HISS gives Y2BiO2 (space group I4/mmm) (+3% uniaxial strain along [100]) a lowest optical-branch frequency at the BZ center (negative for an imaginary mode) of 56.08 cm^-1.

PBEsol predicts that Sc4Se3STe2 (space group C2) (-1% biaxial strain in the (010) plane) has a lowest optical-branch frequency at the BZ center (negative for an imaginary mode) of 23.83 cm^-1.

PET-OMat-S (machine-learned potential) gives ScRhAg2 (space group I4/mmm) a lowest optical-branch frequency at the BZ center (negative for an imaginary mode) of 100.7 cm^-1.

r²SCAN gives HfTiIn (space group P4/nmm) a lowest optical-branch frequency at the BZ center (negative for an imaginary mode) of 72.36 cm^-1.

HSE06 gives Ta2SiC (space group Immm) a lowest optical-branch frequency at the BZ center (negative for an imaginary mode) of 91.70 cm^-1.

PET-OMat-S (machine-learned potential) predicts that Na2YAuI5Br (space group P1) has a lowest optical-branch frequency at the BZ center (negative for an imaginary mode) of 23.72 cm^-1.

LDA gives TaPt (space group P4/mmm) a lowest optical-branch frequency at the BZ center (negative for an imaginary mode) of 121.4 cm^-1.

PBEsol gives Sc4As3S (space group Cmmm) (-2% biaxial strain in the (001) plane) a lowest optical-branch frequency at the BZ center (negative for an imaginary mode) of 115.2 cm^-1.

PBEsol predicts that CuAgSn2N2O2 (space group Pm) has a lowest optical-branch frequency at the BZ center (negative for an imaginary mode) of 36.94 cm^-1.

GFN1-xTB (tight binding) predicts that Ga4NP2As (space group Cm) (-1.2% biaxial strain in the (001) plane) has a lowest optical-branch frequency at the BZ center (negative for an imaginary mode) of 59.13 cm^-1.

r²SCAN predicts that Heusler Co2MnGa (space group Fm-3m) (+1.5% uniaxial strain along [111]) has a lowest optical-branch frequency at the BZ center (negative for an imaginary mode) of 215.2 cm^-1.

PBEsol predicts that Sc2CuZn3 (space group R-3m) has a lowest optical-branch frequency at the BZ center (negative for an imaginary mode) of 104.8 cm^-1, a basal-plane ρe-ph at 300 K of 35.17 μΩ cm, a phonon-limited electrical resistivity ρc at 300 K of 35.45 μΩ cm, a λe-ph of 0.472 and an electronic MFP λe (T = 300 K) of 3.771 nm.